Simulation summary

1. germanium, substitutional I atom (I_Ge), defect charge of +1: HSE (remark: rough, as its electronic state depends on the k-points; the force constants are rough) stretching force constant between iodine and each of its 4 nearest germanium atoms 1.4 eV/Å²